Simulation summary

Calculations on the hexagonal Ag-Al compound Ag3Al(11-20) surface [P-6m2, hexagonal] (thickness t = 8.7 Å) with r2SCAN+SOC yield a density of states within about 0.2 eV of the Fermi level of 0.302 states/eV per atom. With r2SCAN meta-GGA, we obtain for the tetragonal Sc-Hf-Ir compound Sc2HfIr3(110) surface [P4/mmm, tetragonal] (thickness t = 8.8 Å) (remark: doubtful) a density of states within about 0.2 eV of the Fermi level of 0.687 states/eV per atom. Calculations on the (100) surface of UCuPO [P4/nmm] (7.4 Å film) with rVV10 yield a density of states within about 0.2 eV of the Fermi level of 0.721 states/eV per atom, a spin polarisation near the Fermi level of 90.69 % and a largest spin moment on one atom of 1.726 μB. Calculations on hexagonal Ca-Pd-In-Sn compound Ca3PdIn3Sn2 [P-62m, hexagonal] with r2SCAN meta-GGA yield a density of states within about 0.2 eV of the Fermi level of 0.272 states/eV per atom. Calculations on orthorhombic hafnium gold nitride (HfAuN) [Pmmn, orthorhombic] with HSE06 hybrid DFT yield a density of states within about 0.2 eV of the Fermi level of 0.113 states/eV per atom. Calculations on the (001) surface of Sc5Rh6Ga [Immm] (13.3 Å film) with r2SCAN+SOC yield a density of states within about 0.2 eV of the Fermi level of 0.567 states/eV per atom. With r2SCAN meta-GGA, we obtain for the monoclinic W-Mo-Cr compound W2Mo8Cr(100) surface [C2/m, monoclinic] (thickness t = 7.6 Å) a density of states within about 0.2 eV of the Fermi level of 0.881 states/eV per atom. Calculations on the (110) surface of CaAuZn3 [Cmcm] (15.3 Å film) with vdW-DF3-opt2 yield a density of states within about 0.2 eV of the Fermi level of 0.462 states/eV per atom. With HSE06 hybrid DFT, we obtain for the tetragonal Pt-Cu-Al compound Pt3CuAl2(110) surface [P4/mmm, tetragonal] (thickness t = 8.0 Å) a density of states within about 0.2 eV of the Fermi level of 0.320 states/eV per atom. Calculations on the rhombohedral V-Pd-Au compound VPd2Au(11-20) surface [R3m, rhombohedral] (thickness t = 6.9 Å) with r2SCAN meta-GGA yield a density of states within about 0.2 eV of the Fermi level of 0.744 states/eV per atom. With HSE06 hybrid DFT, we obtain for the trigonal Y-Zr-Rh compound Y2ZrRh3(10-10) surface [P-3m1, trigonal] (thickness t = 4.1 Å) a density of states within about 0.2 eV of the Fermi level of 0.764 states/eV per atom. Calculations on a (100)-oriented surface of tetragonal lanthanum manganese silicide (LaMnSi) [P4/nmm, tetragonal] (thickness t = 10.0 Å) with DFT (PBEsol) yield a density of states within about 0.2 eV of the Fermi level of 0.806 states/eV per atom, a spin polarisation near the Fermi level of -18.71 % and a largest spin moment on one atom of 2.019 μB. With DFT (PBEsol), we obtain for the orthorhombic Cr-Pt compound CrPt5(010) surface [Cmmm, orthorhombic] (thickness t = 5.8 Å) a density of states within about 0.2 eV of the Fermi level of 1.265 states/eV per atom, a spin polarisation near the Fermi level of 34.26 % and a largest spin moment on one atom of 2.477 μB. With r2SCAN meta-GGA, we obtain for the hexagonal Mg-Ir-Rh-In compound Mg3Ir2RhIn3(10-10) surface [P-62m, hexagonal] (thickness t = 6.6 Å) a density of states within about 0.2 eV of the Fermi level of 0.391 states/eV per atom. With r2SCAN meta-GGA, we obtain for the monoclinic ordered ScPtGa1.5Al0.5(010) surface [Cm, monoclinic] (thickness t = 6.3 Å) a density of states within about 0.2 eV of the Fermi level of 0.645 states/eV per atom. Calculations on the tetragonal Ca-Ag compound Ca5Ag(110) surface [P4/mmm, tetragonal] (thickness t = 5.3 Å) with DFT-LDA yield a density of states within about 0.2 eV of the Fermi level of 0.701 states/eV per atom. With N12, we obtain for a (010)-oriented surface of monoclinic palladium silver sulfide (PdAgS4) [P2/c, monoclinic] (thickness t = 7.7 Å) a density of states within about 0.2 eV of the Fermi level of 0.589 states/eV per atom. With HSE06 hybrid DFT, we obtain for a (100) film of Lu2Ni2In (about 7 Å thick) a density of states within about 0.2 eV of the Fermi level of 0.460 states/eV per atom. Calculations on the orthorhombic Sr-Mg-Ag compound SrMgAg(001) surface [Pnma, orthorhombic] (thickness t = 8.8 Å) with HSEsol (remark: doubtful) yield a density of states within about 0.2 eV of the Fermi level of 0.424 states/eV per atom. With HSEsol, we obtain for the tetragonal La-Rh-Ni-Al compound LaRhNiAl2(100) surface [P4/nmm, tetragonal] (thickness t = 4.3 Å) a density of states within about 0.2 eV of the Fermi level of 0.432 states/eV per atom. Calculations on a thin (001)-oriented layer of Sr-Ni-Ga compound SrNi2Ga2 (~9 Å thick, indexed on the ordered crystal's axes) with HSE06 hybrid DFT yield a density of states within about 0.2 eV of the Fermi level of 0.405 states/eV per atom. Calculations on a (11-20)-oriented surface of trigonal molybdenum ruthenium iridium oxide (MoRuIrO6) [P3m1, trigonal] (thickness t = 6.9 Å) with DFT (PBEsol) (remark: doubtful) yield a density of states within about 0.2 eV of the Fermi level of 0.340 states/eV per atom, a spin polarisation near the Fermi level of 31.88 % and a largest spin moment on one atom of 0.885 μB. With r2SCAN+SOC, we obtain for Ba5Ca [Amm2] a density of states within about 0.2 eV of the Fermi level of 1.461 states/eV per atom. With DFT (PBEsol), we obtain for a (10-10)-oriented surface of hexagonal nickel silicide (Ni5Si) [P-62m, hexagonal] (thickness t = 7.3 Å) a density of states within about 0.2 eV of the Fermi level of 1.833 states/eV per atom.